Simulation summary

monoclinic C2H5Cl [P2_1/c], at 3 gigapascals by HSE06+D3(BJ) -> lowest zone-center optical phonon frequency (negative if imaginary) 46.94 cm-1
trigonal NiRh2Ge3 [P-3m1] by PET-OMat-S (machine-learned potential) -> bulk modulus 131 GPa
monoclinic C20H8Se2 [P2_1/c] by r2SCAN+D3(BJ)-ATM -> me* 5.59 mₑ
Hf2Zr2RuRh3 [Pm], Amm2 order with 20% unlike pairs by MACE-MPA-0 (machine-learned potential) -> energy measured from that of the Amm2 ordering with an unlike-pair fraction of 40% 38.18 meV atom⁻¹
ZrTiV3Ni [R3m], on the lattice of ZrTiV3Ir by r2SCAN+rVV10 -> mean density of states in a window of roughly ±0.2 eV centred on EF 1.000 states/eV per atom
rhombohedral V3IrGaTe8 [R3m] by SevenNet-0 (machine-learned potential) -> lowest zone-center optical phonon frequency (negative if imaginary) 44.58 cm-1
orthorhombic Sc4GeTe3 [Cmmm], P2/m ordering by r2SCAN -> mean density of states in a window of roughly ±0.4 eV centred on EF 0.488 states/eV per atom, ΔE vs. Cmmm order 0.000 meV atom⁻¹
cubic CuHf [Pm-3m] by LDA (VWN) -> mean density of states in a window of roughly ±0.2 eV centred on EF 1.404 states/eV per atom, avg. Fermi velocity vF 2.749 10⁵ m/s